compound & symmetry & functional & cell volume per atom [Å^3/atom] \\
\hline
La2PtAs & #63 & SevenNet-l3i5 (machine-learned potential) & 27.8 \\
Co3Ni2 & R-3m & DFT-PBEsol & 10.4 \\
SnSi3C2Ge2 & #42 & DFT (r2SCAN) & 16.4 \\
K2SiF2Br2Cl2 & #69 & DFT (r2SCAN) & 24.5 \\
Y2ScGe2 & P4/mbm & DFT (r2SCAN) & 22.9 \\
CuAgCd4Ga2Se8 & #6 & hybrid DFT (HSE06) & 26.3 \\
BaPbCa2SbBiS & I4mm & DFT-PBEsol & 32.9 \\
Ba4Ca4Zn3Cd & #8 & DFT-PBEsol & 37.3 \\
Cd8S6TeSe & #6 & PET-MAD-S 1.6 (machine-learned potential) & 26.9 \\
cobalt phosphoselenide & #29 & DFT-PBEsol & 14.0 \\
Zr4TiAl3 & Fmmm & DFT-PBEsol & 19.0 \\
Ba3Zn2Ge4 & C2/m & DFT-PBEsol & 26.5 \\